Computed values

When AlMo2TaB8 (space group P6/mmm, No. 191) is calculated with r²SCAN, the volume is 8.8 Å³/atom.